Simulation summary

At the r²SCAN-D4/SMD//B3LYP-D4 level, the aqueous InCl₂(H₂O)-PH₂ + HF reaction (In–P cleavage, InP cluster model) (3 further explicit waters, etchant at 1 mol/L, a path on which the metal first binds the new group) (remark: this method missed its lab check; includes the metal's uptake of water; the metal may hold too few waters) shows a free energy ΔG at 25 °C of the first activated complex, for transfer of H, taking the separated reactants as zero of 47.0 kJ mol⁻¹ and a Gibbs energy of the first intermediate relative to the separated reactants, with the bond whole and no new group other than water on the metal, 25 °C of 0.3 kJ mol⁻¹.